DFT results

compound & space group & theory & highest polar longitudinal frequency [cm-1] \\
\hline
rhombohedral Ca1 F6 Rh1 & R$\bar{3}$ & PBEsol+U & 657 \\
tetragonal Bi2 I1 La1 O4 & P4/mmm & r2SCAN & 507 \\
wurtzite GeSi & - & r2SCAN & 412 \\
C3H3LiMnO6 & P213 & r²SCAN+U+rVV10 and HSE06 & 2920 \\
monoclinic protactinium pentachloride (PaCl$_5$) & C2/c & r²SCAN and r²SCAN+rVV10 & 383 \\
Mg2CdZnSe4 & I-42m & r²SCAN and r²SCAN+rVV10 & 334 \\
K2Se2 & P-62m & r²SCAN and r²SCAN+rVV10 & 177 \\
Ca2PtO4 & Pbam & r2SCAN & 630 \\